V_K in KZn2(BO3)Cl2 [R32, rhombohedral] (at the defect's most favorable μ limit) was studied in r2SCAN with HSE06 band edges, where its formation energy E_f of the defect with charge +1 for a Fermi level at the top of the valence band equals 1.88 eV, its formation energy E_f of the defect with charge 0 for a Fermi level at the top of the valence band equals 2.00 eV and its formation energy E_f of the defect with charge -1 for a Fermi level at the top of the valence band equals 3.20 eV. Zn on the K site in KZn4P3 [R-3m] (in the growth that favours it most) was studied in r2SCAN with HSE06 band edges, where its formation energy E_f of the defect with charge +1 for a Fermi level at the top of the valence band equals 0.34 eV and its formation energy E_f of the defect with charge -1 for a Fermi level at the top of the valence band equals 1.89 eV. Within r2SCAN with HSE06 band edges, Mg_Y in Y2OS2 [P2_1/c, monoclinic] (Wyckoff position 4e (0.08, 0.14, 0.32), at the chemical potential limit most favorable to the defect) (remark: further charges may be stable) is found to have a formation energy E_f of the defect with charge 0 for a Fermi level at the top of the valence band of 1.88 eV and a formation energy E_f of the defect with charge -1 for a Fermi level at the top of the valence band of 2.33 eV. Al_Zn in Zn4Te3Se [P-43m, cubic] (at the defect's most favorable μ limit) was studied in r2SCAN+rVV10 with HSE06 band edges, where its formation energy E_f of the defect with charge +1 for a Fermi level at the top of the valence band equals -0.75 eV and its formation energy E_f of the defect with charge 0 for a Fermi level at the top of the valence band equals 1.31 eV. V_Sn in stannite-type Cu2HgSnS4 (at the defect's most favorable μ limit) was studied in r2SCAN with HSE06 band edges, where its formation energy E_f of the defect with charge +2 for a Fermi level at the top of the valence band equals 2.31 eV, its formation energy E_f of the defect with charge +1 for a Fermi level at the top of the valence band equals 2.61 eV, its formation energy E_f of the defect with charge 0 for a Fermi level at the top of the valence band equals 3.12 eV and its formation energy E_f of the defect with charge -1 for a Fermi level at the top of the valence band equals 3.53 eV. Be_Al in Rh2O3(II)-type alumina (at the defect's most favorable μ limit) was studied in r2SCAN with HSE06 band edges (remark: further charges may be stable), where its formation energy E_f of the defect with charge +1 for a Fermi level at the top of the valence band equals 3.49 eV, its formation energy E_f of the defect with charge 0 for a Fermi level at the top of the valence band equals 3.87 eV and its formation energy E_f of the defect with charge -1 for a Fermi level at the top of the valence band equals 5.97 eV. Within r2SCAN+rVV10 with HSE06 band edges, Li_Cd in CsYCdSe3 [Cmcm, orthorhombic] (at the defect's most favorable μ limit) (remark: further charges may be stable) is found to have a formation energy E_f of the defect with charge +1 for a Fermi level at the top of the valence band of 1.11 eV, a formation energy E_f of the defect with charge 0 for a Fermi level at the top of the valence band of 0.67 eV and a formation energy E_f of the defect with charge -1 for a Fermi level at the top of the valence band of 1.20 eV. A vanadium atom occupying an aluminum lattice site in aluminum arsenide (at the defect's most favorable μ limit) was studied in r2SCAN with HSE06 band edges, where its formation energy E_f of the defect with charge +2 for a Fermi level at the top of the valence band equals 1.34 eV, its formation energy E_f of the defect with charge +1 for a Fermi level at the top of the valence band equals 1.11 eV, its formation energy E_f of the defect with charge 0 for a Fermi level at the top of the valence band equals 1.25 eV, its formation energy E_f of the defect with charge -1 for a Fermi level at the top of the valence band equals 3.10 eV and its formation energy E_f of the defect with charge -2 for a Fermi level at the top of the valence band equals 5.91 eV.